Within G₀W₀@r2SCAN, CaNdAlO4 (Cmcm) (gap: G0W0) (remark: 4f levels left out) is found to have a calculated smallest direct gap from G₀W₀, neglecting the electron–hole interaction of 5.74 eV.

PrZnSn (Pnma) was studied in DFT-r2SCAN (remark: 4f moments left out; the magnetic order is undecided), where its net spin moment equals 0.08 μB/atom.

Ra4MnTiO8 (Cmmm) was studied in r2SCAN+U, where its compression modulus equals 94 GPa.

Within r2SCAN+rVV10, Ag2CuSbSe4 (I-42m) is found to have a V/N of 25.3 Å3/atom.